Calculated properties

When ordered Ga0.5Al0.5Te (P-1, No. 2) is calculated with r2SCAN+rVV10, the magnetization M is 0.0 Bohr magnetons per atom.

We ran r2SCAN on Hf2Sc20Ba4Cs2Ge6N17 (I4/mmm, No. 139) and found that its enthalpy of formation is -1.6 eV/atom.

When Sn2Cd2Sb3P (C2, No. 5) is calculated with r2SCAN+rVV10, the shear elastic modulus is 22 GPa and the elastic modulus is 58 GPa.

When In2SrGeN4 (I-42m, No. 121) is calculated with r2SCAN+rVV10, the magnetization M is 0.0 Bohr magnetons per atom.

When the thallium lanthanum gallium oxide TlLa8Ga15O36 (Pm, No. 6) is calculated with r2SCANh, the enthalpy of formation is -2.5 eV/atom.

When PdThLu6Ge2Si10 (Pm, No. 6) is calculated with r2SCAN, the enthalpy of formation is -0.6 eV/atom.

We ran r2SCAN on Sc2Nb3Si4 (P21/c) and found that its enthalpy of formation is -0.9 eV/atom.

We ran r2SCAN on the MgCa3Li6P2N8 (01-1) surface (P1, No. 1) (remark: may be polar) and found that its surface formation energy is 1.1 J/m^2.

When NaCl-type strontium monotelluride is calculated with r2SCAN+rVV10, the volumetric mass density is 4.83 g/cm³, the energy relative to the most stable decomposition products is -338 meV/atom and the E_coh per atom is 4.26 eV/atom. Measurements on it find a density of 4.83 g/cm³ (rock-salt) and a cohesive energy of 165 kcal/mol.

We ran HSE06+D3 on WTl2OS3 (Pnma, No. 62) and found that its cell volume per atom is 29 Å^3/atom.

We ran r2SCAN on the ε-InNi (0001) surface (P6/mmm, No. 191) (remark: on the Ni3In side of (0001), next to Ni) and found that its r²SCAN co-adsorption energy of adjacent H2S fragments is -2.40 eV.

We ran r2SCAN on the (10-17) surface of SrCu9Al4 (R3c) and found that its surface formation energy is 1.5 J/m^2.

We ran r2SCAN on Ir5Cu3Ga12 intermetallic (P3m1, No. 156) (spin-unpolarized) and found that its volumetric mass density is 10.59 g/cm³, its E_coh per atom is 4.43 eV/atom and its D(E_F) is 0.257 per eV per atom.

When ZnBeSe2 (Pmn21) is calculated with r2SCAN, the magnetization M is 0.0 Bohr magnetons per atom.

When the (103) surface plane of lead lanthanum sulfide PbLaS (P4/nmm, No. 129) is calculated with r2SCAN+rVV10 (remark: perhaps lowered by a distortion), the surface formation energy is 0.7 J/m^2.

When the ruthenium palladium aluminum silicide RuPdAlSi (P4/mmm, No. 123) is calculated with r2SCAN, the shear elastic modulus is 59 GPa and the elastic modulus is 158 GPa.